{"compound": "4H-silicon carbide", "space_group": "P63mc", "system": "complex formed by Si-site vanadium and a C vacancy, 4H polytype, charge -2, spin 1/2, on the hexagonal site of C and the quasi-cubic site of Si, about Cs symmetry, nucleus: C with 4 Si at 1.88 to 1.91 Å, 2.85 Å from the atom with the most spin", "method": "r2SCAN on HSE06 geometries", "remark": "in a test radical the isotropic part was over 25% off the all-electron value", "isotropic ¹³C hyperfine coupling a [MHz]": -11.2, "axial ¹³C hyperfine coupling b (A∥ = a + 2b) [MHz]": -0.71}
{"compound": "cubic diamond (carbon)", "system": "S at a substitutional site, charge -1, spin 1/2, about C2v symmetry, nucleus: C with 4 C at 1.52 to 1.55 Å, 2.54 Å from the atom with the most spin, mean of 2 alike", "method": "PBEsol on HSE06 geometries", "remark": "probably depends on the cell's size", "isotropic ¹³C hyperfine coupling a [MHz]": 26.7, "axial ¹³C hyperfine coupling b (A∥ = a + 2b) [MHz]": 0.54, "net spin on the atom (in its Voronoi cell) [electrons]": 0.010}